Computed values

At the r2SCAN+rVV10 level, the reaction H2O(g) + CH3* → OH* + CH4(g) (exchange with a surface group; the molecule's H atom bonds to the surface group's C atom, and the rest of the molecule stays on the surface) at a surface In atom on otherwise clean InN(11-20) (a neighbouring N bears H, 1.40 nm² cell) shows a Bader charge of the reacting In atom at the transition state of 1.56 e, a Bader charge of the reacting C atom at the transition state of -0.47 e, a Bader charge of the reacting O atom at the transition state of -1.23 e and a Bader charge of the reacting H atom at the transition state of 0.43 e.